Simulation summary

HgCdTe2(112) [zincblende (110)]/BeSe(110) | r2SCAN+rVV10 | work of separation 0.168 J/m^2 | minimum distance across the interface d_min 2.59 Å | interface dipole (ID) -0.356 eV
SnSe2/antimonene vdW heterojunction | r2SCAN+rVV10 with HSE06 band edges (remark: unreliable, as it has next to no gap) | Ec(SnSe2) - Ec(antimonene) -1.12 eV
Sb(0001) bonded to LiYF4(112) | r2SCAN+rVV10 | film–substrate separation 2.64 Å
4H-SiC/amorphous ScO1.29N0.14 interface | r2SCAN with hybrid band edges (remark: a learned potential made the glass) | valence band offset (VBO, hole barrier) 1.50 eV